Relaxed structures from a DFT study of the etch step (*O)3Si(OH) + HF(g) + H2O(g) → (*O)2SiF(OH) + *OH + H2O(g) (HF breaking the Si-O back bond, with H2O as the proton's relay) on α-quartz SiO2(10-10) with 7.6 vicinal silanols per nm²

They can include metastable forms, forms that only their symmetry keeps from distorting, and reference structures, such as a clean host or a free molecule. Many lattices were held, and may come from another functional. Learned potentials proposed many of the starting structures, and made any amorphous part.

A slab (1 F, 23 H, 71 O and 30 Si atoms), relaxed in r2SCAN+rVV10 with the first 50 atoms held:
125
Lattice="11.1211 0 0 0.9374 11.7659 0 0 0 25" pbc="T T F"
O 2.27 1.44 6
O 9.13 3.794 6
O 4.869 6.147 6
O 11.729 8.5 6
O 7.468 10.853 6
H 9.507 0.821 6.15
H 1.326 1.627 6.058
H 5.245 3.174 6.15
H 8.186 3.98 6.058
H 0.985 5.527 6.15
H 3.925 6.333 6.058
H 7.845 7.88 6.15
H 10.785 8.686 6.058
H 3.584 10.234 6.15
H 6.524 11.04 6.058
O 10.154 1.363 6.607
O 5.893 3.716 6.607
O 1.633 6.069 6.607
O 8.493 8.422 6.607
O 4.232 10.776 6.607
Si 2.844 0.477 7.166
Si 9.704 2.83 7.166
Si 5.443 5.183 7.166
Si 1.182 7.536 7.166
Si 8.042 9.889 7.166
O 4.239 1.069 7.729
O 11.099 3.422 7.729
O 6.838 5.776 7.729
O 2.577 8.129 7.729
O 9.437 10.482 7.729
O 1.736 0.404 8.335
O 8.596 2.757 8.335
O 4.335 5.111 8.335
O 11.195 7.464 8.335
O 6.935 9.817 8.335
O 6.589 1.14 8.897
O 2.328 3.493 8.897
O 9.188 5.846 8.897
O 4.928 8.199 8.897
O 11.788 10.553 8.897
Si 5.005 1.33 9.123
Si 0.744 3.684 9.123
Si 7.604 6.037 9.123
Si 3.343 8.39 9.123
Si 10.203 10.743 9.123
Si 8.002 1.723 9.425
Si 3.741 4.076 9.425
Si 10.601 6.429 9.425
Si 6.34 8.782 9.425
Si 2.079 11.135 9.425
O 0.484 5.19 9.649
O 9.001 0.48 9.654
O 4.747 2.837 9.653
O 7.349 7.545 9.654
O 3.084 9.895 9.654
O 4.441 0.282 10.218
O 11.325 2.637 10.223
O 7.007 4.981 10.189
O 2.788 7.346 10.227
O 9.693 9.692 10.231
O 0.956 0.163 10.818
O 7.784 2.505 10.814
O 3.501 4.849 10.819
O 10.433 7.212 10.825
O 6.129 9.564 10.818
Si 0.63 1.636 11.415
Si 7.407 3.972 11.381
Si 3.216 6.326 11.403
Si 10.193 8.703 11.399
Si 5.804 11.038 11.398
O 8.719 4.578 12.101
O 4.593 6.857 12.068
O 11.582 9.247 12.057
O 7.141 11.596 12.114
O 1.944 2.201 12.172
O 10.468 1.524 12.391
O 6.147 3.832 12.378
O 4.558 10.921 12.428
O 1.999 6.267 12.47
O 9.015 8.654 12.491
O 7.016 7.041 13.113
O 11.124 4.585 13.162
O 9.495 11.694 13.347
Si 9.558 4.873 13.439
Si 5.44 7.226 13.386
Si 6.97 0.176 13.495
O 4.253 2.322 13.484
Si 1.077 9.637 13.503
Si 9.996 0.623 13.65
Si 2.654 2.552 13.595
Si 1.399 5.286 13.62
Si 8.424 7.666 13.627
O 2.678 9.355 13.604
Si 5.731 2.952 13.684
Si 4.177 10.018 13.708
O 5.184 8.761 13.795
O 11.991 11.184 13.844
O 6.771 1.729 13.856
O 2.472 4.135 13.919
O 9.433 6.429 13.861
O 5.009 6.284 14.644
O 9.034 3.925 14.663
O 11.519 8.695 14.663
O 7.361 10.98 14.696
O 2.053 1.655 14.788
H 8.095 3.974 14.92
H 0.676 6.973 14.88
H 10.606 8.878 14.942
O 10.09 1.483 15.01
H 1.113 1.699 15.015
H 9.68 2.375 14.999
O 5.986 3.851 15.003
H 5.596 4.755 14.991
O 1.17 6.133 14.989
O 8.394 8.485 15.018
H 7.983 9.377 14.997
O 4.451 10.92 15.014
H 6.427 11.072 14.969
H 2.851 8.149 15.207
H 4.399 6.709 15.286
H 4.064 10.684 15.88
O 3.114 7.667 16.012
H 2.418 6.978 16.057
H 3.274 8.933 16.972
F 3.431 9.83 17.276

A slab (1 F, 23 H, 71 O and 30 Si atoms), relaxed in r2SCAN+rVV10 with the first 50 atoms held:
125
Lattice="11.1211 0 0 0.9374 11.7659 0 0 0 25" pbc="T T F"
O 2.27 1.44 6
O 9.13 3.794 6
O 4.869 6.147 6
O 11.729 8.5 6
O 7.468 10.853 6
H 9.507 0.821 6.15
H 1.326 1.627 6.058
H 5.245 3.174 6.15
H 8.186 3.98 6.058
H 0.985 5.527 6.15
H 3.925 6.333 6.058
H 7.845 7.88 6.15
H 10.785 8.686 6.058
H 3.584 10.234 6.15
H 6.524 11.04 6.058
O 10.154 1.363 6.607
O 5.893 3.716 6.607
O 1.633 6.069 6.607
O 8.493 8.422 6.607
O 4.232 10.776 6.607
Si 2.844 0.477 7.166
Si 9.704 2.83 7.166
Si 5.443 5.183 7.166
Si 1.182 7.536 7.166
Si 8.042 9.889 7.166
O 4.239 1.069 7.729
O 11.099 3.422 7.729
O 6.838 5.776 7.729
O 2.577 8.129 7.729
O 9.437 10.482 7.729
O 1.736 0.404 8.335
O 8.596 2.757 8.335
O 4.335 5.111 8.335
O 11.195 7.464 8.335
O 6.935 9.817 8.335
O 6.589 1.14 8.897
O 2.328 3.493 8.897
O 9.188 5.846 8.897
O 4.928 8.199 8.897
O 11.788 10.553 8.897
Si 5.005 1.33 9.123
Si 0.744 3.684 9.123
Si 7.604 6.037 9.123
Si 3.343 8.39 9.123
Si 10.203 10.743 9.123
Si 8.002 1.723 9.425
Si 3.741 4.076 9.425
Si 10.601 6.429 9.425
Si 6.34 8.782 9.425
Si 2.079 11.135 9.425
O 4.743 2.834 9.65
O 0.483 5.189 9.648
O 3.086 9.898 9.642
O 9.01 0.484 9.652
O 7.343 7.541 9.664
O 0.242 2.636 10.244
O 7.006 4.97 10.172
O 2.8 7.35 10.239
O 9.592 9.676 10.165
O 4.465 0.298 10.259
O 1.003 0.167 10.818
O 7.775 2.491 10.818
O 3.609 4.891 10.814
O 10.372 7.2 10.815
O 6.104 9.57 10.82
Si 10.045 8.688 11.348
Si 0.792 1.658 11.405
Si 7.464 3.983 11.352
Si 3.23 6.345 11.429
Si 5.832 11.042 11.433
O 2.172 2.239 12.038
O 8.819 4.564 11.995
O 11.377 9.286 12.015
O 7.194 11.549 12.142
O 4.502 6.97 12.22
O 6.273 3.909 12.426
O 1.969 6.105 12.404
O 8.851 8.593 12.422
O 10.826 1.589 12.581
O 4.65 10.954 12.56
O 8.754 0.067 12.905
O 11.127 4.522 13.175
O 6.909 7.058 13.23
Si 7.222 0.205 13.364
O 4.405 2.384 13.428
Si 9.563 4.818 13.397
O 2.344 8.722 13.406
Si 2.809 2.541 13.5
Si 5.352 7.321 13.545
Si 0.893 9.429 13.489
Si 10.144 0.54 13.599
Si 1.4 5.212 13.614
Si 8.372 7.619 13.621
Si 5.883 2.968 13.682
O 6.896 1.722 13.816
O 9.366 6.364 13.821
O 0.887 11.007 13.842
O 2.445 4.041 13.99
O 5.19 8.863 14.056
Si 4.635 10.371 14.07
H 2.647 8.429 14.286
O 2.384 1.452 14.633
O 9.022 3.836 14.583
O 11.23 8.58 14.652
O 8.023 11.004 14.673
O 4.942 6.329 14.772
H 0.596 6.919 14.816
H 1.47 1.347 14.92
H 8.112 3.951 14.912
O 1.156 6.115 14.948
H 10.304 8.737 14.924
H 8.255 9.42 14.92
F 3.27 10.483 14.857
O 10.001 1.267 15.034
H 9.648 2.178 15.003
O 6.078 3.835 15.04
H 5.654 4.722 15.047
O 8.468 8.455 15.006
H 7.147 11.146 15.104
O 5.549 11.309 15.063
H 4.11 0.33 15.329
H 4.336 6.733 15.432
H 2.277 7.005 15.849
O 3.014 7.646 15.986
H 2.813 8.179 16.761

A slab (1 F, 23 H, 71 O and 30 Si atoms), relaxed in r2SCAN+rVV10 with the first 50 atoms held:
125
Lattice="11.1211 0 0 0.9374 11.7659 0 0 0 25" pbc="T T F"
O 2.27 1.44 6
O 9.13 3.794 6
O 4.869 6.147 6
O 11.729 8.5 6
O 7.468 10.853 6
H 9.507 0.821 6.15
H 1.326 1.627 6.058
H 5.245 3.174 6.15
H 8.186 3.98 6.058
H 0.985 5.527 6.15
H 3.925 6.333 6.058
H 7.845 7.88 6.15
H 10.785 8.686 6.058
H 3.584 10.234 6.15
H 6.524 11.04 6.058
O 10.154 1.363 6.607
O 5.893 3.716 6.607
O 1.633 6.069 6.607
O 8.493 8.422 6.607
O 4.232 10.776 6.607
Si 2.844 0.477 7.166
Si 9.704 2.83 7.166
Si 5.443 5.183 7.166
Si 1.182 7.536 7.166
Si 8.042 9.889 7.166
O 4.239 1.069 7.729
O 11.099 3.422 7.729
O 6.838 5.776 7.729
O 2.577 8.129 7.729
O 9.437 10.482 7.729
O 1.736 0.404 8.335
O 8.596 2.757 8.335
O 4.335 5.111 8.335
O 11.195 7.464 8.335
O 6.935 9.817 8.335
O 6.589 1.14 8.897
O 2.328 3.493 8.897
O 9.188 5.846 8.897
O 4.928 8.199 8.897
O 11.788 10.553 8.897
Si 5.005 1.33 9.123
Si 0.744 3.684 9.123
Si 7.604 6.037 9.123
Si 3.343 8.39 9.123
Si 10.203 10.743 9.123
Si 8.002 1.723 9.425
Si 3.741 4.076 9.425
Si 10.601 6.429 9.425
Si 6.34 8.782 9.425
Si 2.079 11.135 9.425
O 9.008 0.484 9.651
O 4.747 2.837 9.651
O 0.486 5.19 9.652
O 7.341 7.54 9.654
O 3.082 9.896 9.654
O 4.439 0.28 10.217
O 11.306 2.635 10.218
O 7.074 4.989 10.231
O 2.807 7.341 10.222
O 9.621 9.688 10.194
O 0.921 0.149 10.82
O 7.81 2.505 10.823
O 3.569 4.864 10.821
O 10.392 7.213 10.815
O 6.124 9.564 10.819
Si 0.643 1.634 11.399
Si 7.578 3.997 11.396
Si 3.248 6.339 11.403
Si 10.033 8.684 11.384
Si 5.814 11.041 11.402
O 2.026 2.187 12.032
O 8.962 4.546 12.034
O 4.582 6.899 12.139
O 11.347 9.266 12.116
O 7.154 11.617 12.091
O 1.996 6.231 12.411
O 8.768 8.557 12.377
O 10.6 1.576 12.507
O 6.418 3.943 12.52
O 4.597 10.928 12.463
O 4.398 2.314 13.118
O 9.55 11.717 13.109
O 2.602 9.323 13.228
Si 7.052 0.168 13.434
Si 2.816 2.541 13.387
O 11.243 4.648 13.395
Si 9.656 4.9 13.453
O 6.903 7.01 13.452
Si 5.312 7.242 13.542
Si 1.028 9.586 13.476
Si 5.807 2.929 13.615
Si 4.021 9.981 13.644
Si 10.007 0.595 13.66
Si 1.581 5.297 13.667
Si 8.375 7.664 13.671
O 2.642 4.089 13.811
O 9.42 6.446 13.826
O 6.807 1.702 13.903
O 5.064 8.786 13.94
O 11.966 11.13 13.895
O 9.053 3.946 14.638
O 7.533 10.946 14.642
H 2.348 0.72 14.707
O 2.294 1.705 14.676
O 4.754 6.251 14.723
O 11.662 8.589 14.679
H 9.562 2.297 15.021
O 5.68 3.743 15.028
H 8.17 4.132 14.981
H 5.335 4.669 14.963
O 1.754 6.166 15.024
H 3.815 6.319 14.977
H 1.312 7.043 15.029
O 8.582 8.541 15.009
H 10.737 8.643 14.978
H 8.188 9.446 14.992
O 3.791 10.875 14.977
O 9.825 1.36 15.054
H 6.953 11.3 15.356
H 4.555 11.055 15.571
H 3.312 2.161 16.092
H 4.732 2.817 16.211
F 5.811 11.743 16.413
H 4.57 1.03 16.568
O 4.12 2.186 16.659

A slab (1 F, 23 H, 71 O and 30 Si atoms), relaxed in r2SCAN+rVV10 with the first 50 atoms held:
125
Lattice="11.1211 0 0 0.9374 11.7659 0 0 0 25" pbc="T T F"
O 2.27 1.44 6
O 9.13 3.794 6
O 4.869 6.147 6
O 11.729 8.5 6
O 7.468 10.853 6
H 9.507 0.821 6.15
H 1.326 1.627 6.058
H 5.245 3.174 6.15
H 8.186 3.98 6.058
H 0.985 5.527 6.15
H 3.925 6.333 6.058
H 7.845 7.88 6.15
H 10.785 8.686 6.058
H 3.584 10.234 6.15
H 6.524 11.04 6.058
O 10.154 1.363 6.607
O 5.893 3.716 6.607
O 1.633 6.069 6.607
O 8.493 8.422 6.607
O 4.232 10.776 6.607
Si 2.844 0.477 7.166
Si 9.704 2.83 7.166
Si 5.443 5.183 7.166
Si 1.182 7.536 7.166
Si 8.042 9.889 7.166
O 4.239 1.069 7.729
O 11.099 3.422 7.729
O 6.838 5.776 7.729
O 2.577 8.129 7.729
O 9.437 10.482 7.729
O 1.736 0.404 8.335
O 8.596 2.757 8.335
O 4.335 5.111 8.335
O 11.195 7.464 8.335
O 6.935 9.817 8.335
O 6.589 1.14 8.897
O 2.328 3.493 8.897
O 9.188 5.846 8.897
O 4.928 8.199 8.897
O 11.788 10.553 8.897
Si 5.005 1.33 9.123
Si 0.744 3.684 9.123
Si 7.604 6.037 9.123
Si 3.343 8.39 9.123
Si 10.203 10.743 9.123
Si 8.002 1.723 9.425
Si 3.741 4.076 9.425
Si 10.601 6.429 9.425
Si 6.34 8.782 9.425
Si 2.079 11.135 9.425
O 9.005 0.482 9.655
O 4.743 2.835 9.652
O 0.484 5.189 9.652
O 7.347 7.543 9.654
O 3.084 9.897 9.652
O 4.457 0.286 10.231
O 11.314 2.631 10.211
O 7.02 4.981 10.196
O 2.806 7.349 10.238
O 9.641 9.691 10.207
O 0.946 0.154 10.82
O 7.793 2.503 10.817
O 3.54 4.862 10.819
O 10.402 7.211 10.819
O 6.14 9.567 10.82
Si 0.614 1.63 11.399
Si 7.434 3.975 11.384
Si 3.237 6.335 11.423
Si 10.064 8.684 11.387
Si 5.825 11.038 11.409
O 1.938 2.189 12.143
O 8.751 4.574 12.099
O 4.588 6.891 12.129
O 11.392 9.257 12.116
O 7.159 11.6 12.137
O 10.463 1.523 12.386
O 6.179 3.837 12.387
O 8.822 8.59 12.402
O 4.586 10.921 12.445
O 2.004 6.23 12.459
O 11.146 4.606 13.209
O 2.617 9.328 13.334
O 4.27 2.294 13.408
Si 9.58 4.891 13.445
O 6.918 7.047 13.366
O 9.507 11.716 13.391
Si 6.98 0.195 13.516
Si 2.683 2.547 13.534
Si 5.321 7.238 13.53
Si 1.041 9.627 13.475
Si 10.021 0.63 13.66
Si 5.728 2.963 13.679
Si 1.435 5.301 13.665
Si 8.38 7.668 13.661
Si 4.063 9.994 13.662
O 9.418 6.448 13.839
O 0.895 11.187 13.841
O 6.763 1.741 13.896
O 2.46 4.084 13.936
O 5.093 8.791 13.938
O 2.129 1.56 14.723
O 9.049 3.937 14.666
O 4.746 6.259 14.682
O 11.59 8.742 14.741
O 7.389 10.985 14.722
H 10.636 8.789 14.949
H 2.745 0.032 14.963
O 10.175 1.506 15.007
H 1.2 1.647 15
H 9.752 2.393 15.009
O 5.876 3.866 15.003
H 8.126 4.022 14.959
H 5.434 4.75 14.986
O 1.291 6.136 15.026
H 0.938 7.04 14.966
O 8.565 8.547 15.011
H 8.112 9.416 15.036
O 4.047 10.879 15.029
H 6.482 11.077 15.041
H 4.46 6.659 15.547
H 1.786 9.037 16.274
H 3.071 9.916 16.289
O 2.596 9.215 16.777
F 4.137 7.331 16.92
H 3.476 8.075 16.878

A slab (1 F, 23 H, 71 O and 30 Si atoms), relaxed in r2SCAN+rVV10 with the first 50 atoms held:
125
Lattice="11.1211 0 0 0.9374 11.7659 0 0 0 25" pbc="T T F"
O 2.27 1.44 6
O 9.13 3.794 6
O 4.869 6.147 6
O 11.729 8.5 6
O 7.468 10.853 6
H 9.507 0.821 6.15
H 1.326 1.627 6.058
H 5.245 3.174 6.15
H 8.186 3.98 6.058
H 0.985 5.527 6.15
H 3.925 6.333 6.058
H 7.845 7.88 6.15
H 10.785 8.686 6.058
H 3.584 10.234 6.15
H 6.524 11.04 6.058
O 10.154 1.363 6.607
O 5.893 3.716 6.607
O 1.633 6.069 6.607
O 8.493 8.422 6.607
O 4.232 10.776 6.607
Si 2.844 0.477 7.166
Si 9.704 2.83 7.166
Si 5.443 5.183 7.166
Si 1.182 7.536 7.166
Si 8.042 9.889 7.166
O 4.239 1.069 7.729
O 11.099 3.422 7.729
O 6.838 5.776 7.729
O 2.577 8.129 7.729
O 9.437 10.482 7.729
O 1.736 0.404 8.335
O 8.596 2.757 8.335
O 4.335 5.111 8.335
O 11.195 7.464 8.335
O 6.935 9.817 8.335
O 6.589 1.14 8.897
O 2.328 3.493 8.897
O 9.188 5.846 8.897
O 4.928 8.199 8.897
O 11.788 10.553 8.897
Si 5.005 1.33 9.123
Si 0.744 3.684 9.123
Si 7.604 6.037 9.123
Si 3.343 8.39 9.123
Si 10.203 10.743 9.123
Si 8.002 1.723 9.425
Si 3.741 4.076 9.425
Si 10.601 6.429 9.425
Si 6.34 8.782 9.425
Si 2.079 11.135 9.425
O 9.008 0.483 9.655
O 4.745 2.836 9.651
O 0.483 5.188 9.654
O 7.344 7.542 9.653
O 3.083 9.896 9.651
O 4.46 0.288 10.235
O 11.319 2.63 10.211
O 7.052 4.991 10.224
O 2.793 7.344 10.22
O 9.611 9.687 10.191
O 0.957 0.153 10.821
O 7.805 2.506 10.819
O 3.553 4.868 10.818
O 10.39 7.211 10.816
O 6.126 9.564 10.82
Si 0.662 1.638 11.39
Si 7.464 3.974 11.406
Si 3.2 6.333 11.407
Si 10.013 8.678 11.38
Si 5.824 11.037 11.417
O 2.016 2.212 12.074
O 11.32 9.282 12.111
O 7.17 11.586 12.126
O 8.787 4.539 12.151
O 4.503 6.906 12.183
O 10.567 1.561 12.439
O 6.202 3.847 12.405
O 1.917 6.201 12.379
O 8.751 8.535 12.372
O 4.588 10.93 12.456
O 2.59 9.308 13.21
O 9.543 11.76 13.26
O 4.303 2.289 13.431
O 11.135 4.652 13.409
O 6.842 7.029 13.438
Si 7.017 0.199 13.486
Si 2.718 2.56 13.489
Si 9.544 4.894 13.532
Si 1.022 9.599 13.456
Si 10.045 0.621 13.648
Si 5.253 7.254 13.573
Si 4 9.999 13.642
Si 5.763 2.955 13.69
Si 1.471 5.321 13.664
Si 8.314 7.674 13.678
O 6.812 1.748 13.884
O 2.518 4.111 13.87
O 9.343 6.45 13.894
O 12.002 11.153 13.86
O 5.019 8.8 13.977
O 2.082 1.612 14.668
O 9.002 3.935 14.742
O 11.619 8.648 14.682
O 7.421 11.006 14.682
O 4.718 6.274 14.767
H 2.566 0.039 14.897
H 1.146 1.724 14.911
H 10.685 8.708 14.949
O 10.143 1.475 15.019
H 9.704 2.354 15.026
O 5.914 3.851 15.026
H 8.066 3.989 15
H 5.466 4.724 15.039
O 1.628 6.216 15.001
H 3.78 6.319 15.02
H 1.199 7.099 14.997
O 8.5 8.592 14.991
H 8.079 9.485 14.965
O 3.825 10.874 14.996
H 7.216 11.427 15.558
H 4.415 10.622 16.554
F 5.883 0.223 16.972
H 6.026 11.44 17.232
O 4.883 10.598 17.425
H 4.26 10.923 18.081

A slab (1 F, 23 H, 71 O and 30 Si atoms), relaxed in r2SCAN+rVV10 with the first 50 atoms held:
125
Lattice="11.1211 0 0 0.9374 11.7659 0 0 0 25" pbc="T T F"
O 2.27 1.44 6
O 9.13 3.794 6
O 4.869 6.147 6
O 11.729 8.5 6
O 7.468 10.853 6
H 9.507 0.821 6.15
H 1.326 1.627 6.058
H 5.245 3.174 6.15
H 8.186 3.98 6.058
H 0.985 5.527 6.15
H 3.925 6.333 6.058
H 7.845 7.88 6.15
H 10.785 8.686 6.058
H 3.584 10.234 6.15
H 6.524 11.04 6.058
O 10.154 1.363 6.607
O 5.893 3.716 6.607
O 1.633 6.069 6.607
O 8.493 8.422 6.607
O 4.232 10.776 6.607
Si 2.844 0.477 7.166
Si 9.704 2.83 7.166
Si 5.443 5.183 7.166
Si 1.182 7.536 7.166
Si 8.042 9.889 7.166
O 4.239 1.069 7.729
O 11.099 3.422 7.729
O 6.838 5.776 7.729
O 2.577 8.129 7.729
O 9.437 10.482 7.729
O 1.736 0.404 8.335
O 8.596 2.757 8.335
O 4.335 5.111 8.335
O 11.195 7.464 8.335
O 6.935 9.817 8.335
O 6.589 1.14 8.897
O 2.328 3.493 8.897
O 9.188 5.846 8.897
O 4.928 8.199 8.897
O 11.788 10.553 8.897
Si 5.005 1.33 9.123
Si 0.744 3.684 9.123
Si 7.604 6.037 9.123
Si 3.343 8.39 9.123
Si 10.203 10.743 9.123
Si 8.002 1.723 9.425
Si 3.741 4.076 9.425
Si 10.601 6.429 9.425
Si 6.34 8.782 9.425
Si 2.079 11.135 9.425
O 9.005 0.482 9.655
O 4.743 2.835 9.653
O 0.484 5.19 9.65
O 7.348 7.543 9.653
O 3.083 9.896 9.652
O 4.452 0.283 10.225
O 11.323 2.638 10.224
O 7.008 4.981 10.188
O 2.793 7.346 10.231
O 9.655 9.689 10.21
O 0.961 0.163 10.818
O 7.786 2.507 10.815
O 3.531 4.86 10.82
O 10.416 7.212 10.821
O 6.138 9.562 10.819
Si 0.614 1.63 11.412
Si 7.411 3.975 11.379
Si 3.224 6.333 11.413
Si 10.12 8.697 11.388
Si 5.808 11.031 11.404
O 8.72 4.583 12.104
O 4.564 6.899 12.121
O 11.477 9.272 12.067
O 7.141 11.588 12.134
O 1.92 2.2 12.188
O 10.452 1.5 12.382
O 6.15 3.84 12.375
O 8.91 8.62 12.442
O 4.556 10.905 12.419
O 1.988 6.22 12.452
O 11.106 4.603 13.203
O 6.945 7.055 13.241
O 2.638 9.335 13.422
O 9.489 11.699 13.395
Si 6.961 0.185 13.514
O 4.255 2.339 13.466
Si 9.537 4.886 13.456
Si 5.361 7.251 13.483
Si 1.054 9.622 13.48
Si 2.663 2.555 13.583
Si 1.391 5.291 13.637
Si 8.383 7.677 13.647
Si 10.002 0.615 13.661
Si 5.736 2.973 13.685
Si 4.096 10.007 13.69
O 6.762 1.74 13.861
O 9.399 6.442 13.865
O 5.131 8.792 13.909
O 11.994 11.173 13.861
O 2.417 4.101 13.982
O 9.017 3.924 14.67
O 4.884 6.272 14.684
O 11.529 8.687 14.667
O 7.347 11.002 14.727
O 2.12 1.57 14.77
H 0.795 7.073 14.856
H 10.601 8.828 14.925
H 2.836 0.009 15.036
O 10.151 1.5 15.004
H 1.183 1.627 15.026
H 9.722 2.384 15.005
O 5.976 3.858 15.009
H 8.089 3.983 14.959
O 1.212 6.186 14.982
O 8.464 8.534 15.017
H 8.027 9.412 15.02
O 4.211 10.896 15.035
H 6.421 11.09 15.008
H 5.549 4.743 15.051
H 4.327 6.638 15.413
H 2.379 6.629 16.106
O 3.178 6.943 16.601
H 2.987 7.828 16.927
H 3.923 5.799 17.576
F 4.453 5.123 17.96
